Q: What does rev-vdW-DF2//r2SCAN+rVV10 give for the reaction SiHSiH3(g) + H* → SiH2(SiH3)* (insertion in a surface bond) at a surface Ge atom on H/Ge(001)-(2×1) (surface supercell of 2.56 nm²) (remark: not checked against measurements; a structure isn't fully relaxed)?
A: The energy of the product relative to the separated reactants is -2.91 eV.

Task: estimate the harmonic transition-state theory on RPBE//rev-vdW-DF2 result for the reaction Zr(N(CH3)2)4* + H* → Zr(N(CH3)2)3* + HN(CH3)2* on Si-terminated ZrSi2(021) (axes c < a < b) (remark: the saddle is only one stage's, and another may be higher; a much lower path may exist; DFT didn't follow the whole path).
Answer: log10 of the forward rate constant in s⁻¹ at 200 °C, per site at unit coverages 3.9, log10 of the forward rate constant in s⁻¹ at 300 °C, per site at unit coverages 5.8, log10 of the forward rate constant in s⁻¹ at 400 °C, per site at unit coverages 7.1 and log10 of the reverse rate constant in s⁻¹ at 300 °C, per site at unit coverages 4.1

Q: What does harmonic transition-state theory on r2SCAN+rVV10//rev-vdW-DF2 give for the reaction CHNH* → HCN* + H* on Al/Ni-terminated NiAl(110) (remark: the same calculation in rev-vdW-DF2 missed its lab check on barriers)?
A: The log10 of the forward rate coefficient in s⁻¹ at 200 °C is -0.7, the log10 of the forward rate coefficient in s⁻¹ at 300 °C is 1.8, the log10 of the forward rate coefficient in s⁻¹ at 400 °C is 3.5 and the log10 of the reverse rate constant in s⁻¹ at 300 °C, per site at unit coverages is 1.0.

Q: What does harmonic transition-state theory on optB88-vdW//rev-vdW-DF2 give for CoSi2(110), Co/Si-terminated: Si2H6* → 2 SiH3* (remark: the same calculation in rev-vdW-DF2 missed its lab check on barriers; it probably has a faster way to split; no saddle was found on the path; a reactant or product has no intact minimum)?
A: The log10 of the reverse rate constant in s⁻¹ at 300 °C, per site at unit coverages is 1.5.

Q: What does DD-PBE0 give for oxygen vacancy (V_O) in amorphous InGaZnO4 quenched at 270 K/ps (Δμ = 0 relative to ½O2, EF = CBM, sample 5 with 168 atoms) (remark: a learned potential made the glass; not checked against measurements)?
A: The min. E_f over sites (charge state 0) is 2.11 eV.

Task: estimate the transition-state theory on optB88-vdW//r2SCAN+rVV10 result for the reaction AlMe2(OiPr) → AlMe(OiPr)* + Me* (AlMe2(OiPr) = isopropoxodimethylaluminium) on bare Co(0001) slab (0.84 nm² supercell, gas pressure 10 Pa) (remark: r2SCAN+rVV10 missed its lab check on sticking probabilities; no saddle was found).
Answer: log10 of the site-normalized forward reaction rate in s⁻¹ at 250 °C, treating the reaction as irreversible 4.3

Q: What does r2SCAN+rVV10 give for Sc-Ta co-doped m-HfO2 (P21/c), 6.25 cat% Sc and 6.25 cat% Ta (zero pressure, one Hf28Sc2Ta2O64 SQS)?
A: The mean static k value at fixed strain is 17.8, the minimum principal static dielectric constant (clamped, constant strain) is 14.5, the intermediate principal static dielectric constant at constant strain is 18.6 and the greatest principal value of the static relative permittivity tensor at zero strain change is 20.3.

Task: estimate the ωB97M-V without VV10//ωB97X-D3(BJ) result for gaseous TiCl2I (name: dichloroiodotitanium) (remark: not checked against measurements).
Answer: isotropic static electronic polarizability 14.7 Å^3

Q: What does ωB97X-D3(BJ) give for gaseous Hdmamp⁺ (doublet, cation of: 1-dimethylamino-2-methyl-2-propanol)?
A: The algebraically smallest Hirshfeld charge of an individual CH3 moiety is 0.06 e, the most positive Hirshfeld charge on a single CH3 group is 0.27 e, the net Hirshfeld charge on the N atom is 0.10 e, the total Hirshfeld charge of the CH2 moiety is 0.18 e, the Hirshfeld net atomic charge of the C with no bonded H neighbors is 0.07 e and the total Hirshfeld charge of the OH moiety is -0.02 e.

Task: estimate the binary-encounter-Bethe (BEB) theory on Hartree-Fock orbitals with an ωB97M-V threshold result for gaseous BHF2 (name: difluoroborane) (remark: not checked against measurements).
Answer: total electron impact ionisation cross-section at 200 eV 3.37 Å², total electron impact ionisation cross-section at 500 eV 2.23 Å² and total electron impact ionisation cross-section at 1000 eV 1.42 Å²

Task: estimate the harmonic transition-state theory on r2SCAN+rVV10//rev-vdW-DF2 result for the elementary step WCl2(ads) + H(ads) → WCl(ads) + HCl(ads) on tetragonal WSi2(112) with Si termination (remark: the same calculation in rev-vdW-DF2 missed its lab check on barriers).
Answer: log10 of the forward rate constant in s⁻¹ at 200 °C, per site at unit coverages -6.8, log10 of the forward rate constant in s⁻¹ at 300 °C, per site at unit coverages -3.3, log10 of the forward rate constant in s⁻¹ at 400 °C, per site at unit coverages -0.8 and log10 of the reverse rate constant in s⁻¹ at 300 °C, per site at unit coverages 9.7

Q: What does scalar-relativistic ωB97M-V give for an isolated pair of neutral Ti and Lu atoms (lowest electronic state found, spin-unrestricted) (remark: unlike r2SCAN's)?
A: The net number of unpaired spins at a separation of 1.8 Å is 1 and the net number of unpaired spins at a separation of 2 Å is 1.

Task: estimate the PBEsol result for a 180° wall with an (010) wall plane in the polar o-phase (Pca2_1) of HfO2 (with the tetragonal pattern reversed and the polar layers in register, which is locally Pbca, strained across the polar axis by 0% along a and -3% along b) (remark: not checked against measurements; a lower form on the path isn't counted).
Answer: areal energy density of the domain wall -69.6 mJ/m² and barrier for the whole domain wall to move one step, with oxygen crossing the cation plane 183.2 mJ/m²

Task: estimate the LDA result for B-doped zinc-blende Al0.67Sc0.33N (8.33% of cations replaced) (zero pressure, one Al28Sc16B4N48 SQS) (remark: not checked against measurements).
Answer: energy above the wurtzite phase 115.7 meV per formula unit

Task: estimate the one-shot HSE06 on r2SCAN+rVV10 orbitals and geometries result for a vacuum-separated ZrO2 (011) slab containing 8 cation planes and constructed from the nonpolar orthorhombic structure (space group Pbcn) (Miller indices referred to a 5.0 × 5.6 × 5.2 Å cell, clean surface) (remark: not checked against measurements; the Pbcn crystal isn't quite a minimum; the film left that phase as it relaxed, and what it became depends on the search; the k-mesh can miss a band edge).
Answer: ionisation energy I (mean of top and bottom faces) 7.50 eV, electron affinity χ (two-surface average) 1.79 eV and calculated VBM–CBM gap (counting any surface states) 5.72 eV

Task: estimate the rev-vdW-DF2 result for SiH2(NMe2)2 adsorbed on Ru(0001), with a quarter layer of O in hcp hollows (2×2) (coverage 0.99 per nm², reacted: split into SiC4H12N2 (on O and Ru) and 2 × H (on Ru), 2 Si-H bonds opened) (remark: not checked against measurements; other products may be lower).
Answer: ΔE_ads, reactive, from the gas phase (exothermic < 0) -3.09 eV